Calculations on the initial uptake of RuO4 with no inhibitor on clean tantalum (110) versus OH-terminated amorphous SiO$_{2}$ (4.1 OH/nm²) (precursor pressure of 10 Pa) with transition-state theory on r²SCAN+rVV10 (no better than guessing on published processes) (remark: this method missed its lab check on sticking probabilities; first steps on ideal surfaces, not a film's selectivity; one patch of a glass that a learned potential made; the limits are for a further step that takes 1 s or no time; the slab has a lower form; this approach missed its lab check on selectivity; uptake on Ta(110) may be too high) yield a lower bound on the uptake rate on Ta(110) relative to that on SiO$_{2}$ at 150 °C, as log10 of 11.3, a lower bound on the uptake rate on Ta(110) relative to that on SiO$_{2}$ at 250 °C, as log10 of 10.0, a lower bound on the uptake rate on Ta(110) relative to that on SiO$_{2}$ at 350 °C, as log10 of 9.1, a maximum log10 ratio of uptake rates, Ta(110) over SiO$_{2}$, at 150 °C (upper bound) of 23.4, a maximum log10 ratio of uptake rates, Ta(110) over SiO$_{2}$, at 250 °C (upper bound) of 22.0 and a maximum log10 ratio of uptake rates, Ta(110) over SiO$_{2}$, at 350 °C (upper bound) of 21.1.